DFT results

* CaUS$_{3}$ in Pnma: DFT-r2SCAN density of states effective mass for electrons 4.7 m_e, electron effective density of states (Nc) at 300 K 2.6e+20 cm⁻³, spacing of the two lowest conduction bands in the spin channel of the CBM 0.00 eV, energy offset to the CBM of the other spin channel 0.12 eV, effective mass of holes 3.9 m_e, effective hole mass for density of states calculations 4.2 m_e
* La$_{3}$SiSb in Cmmm, 121Sb Mössbauer spectrum: r²SCAN+rVV10 Sb isomer shift relative to InSb 1.11 mm/s, eQV_zz(Sb) 3.38 mm/s, V$_{zz}$(Sb) -7.70 ×10²¹ V/m², asymmetry parameter of the electric field gradient at Sb 0.11
* Rb$_{2}$CuI$_{3}$ in C2/c: r²SCAN+rVV10 energy above the convex hull 24 meV atom⁻¹, energy of cohesion 2.87 eV per atom, density 4.33 g/cc, spin-orbit-corrected formation energy per atom -1.167 eV per atom
* Ga$_{2}$MoO$_{6}$ in P4$_{2}$/mnm: DFT-r2SCAN bulk modulus B 220 GPa
* Ti$_{3}$Ni$_{3}$Pd in P6$_{3}$/m: DFT-r2SCAN n(Ti 3d) per atom summed over filled states 2.9, centre of gravity of the occupied Ti 3d states with respect to the Fermi energy -2.24 eV, n(Ni 3d) per atom summed over filled states 8.8, centre of gravity of the occupied Ni 3d states with respect to the Fermi energy -2.50 eV, n(Pd 4d) per atom summed over filled states 9.2, centre of gravity of the occupied Pd 4d states with respect to the Fermi energy -4.17 eV
* mu-Nb6Co7 in R-3m: DFT-r2SCAN (remark: metallic, and in good metals electrons carry most of the heat) Pugh's ductility index (B/G) 2.51, longitudinal sound velocity v$_{L}$ 5.85 km/s, speed of sound (transverse waves) 2.98 km/s, average sound speed v$_{avg}$ 3.34 km/s, Debye temperature θ$_{D}$ 414 K, theoretical minimum κ$_{L}$ 1.1 W/m·K
* BaAu$_{4}$Si in Cmcm: DFT-r2SCAN Fermi-level DOS including spin-orbit effects 0.28 per eV per atom
* Sr2PN3 in Cmce: DFT-r2SCAN average partial charge on strontium by Bader partitioning 1.50 e, average partial charge on phosphorus by Bader partitioning 3.44 e, average partial charge on nitrogen by Bader partitioning -2.15 e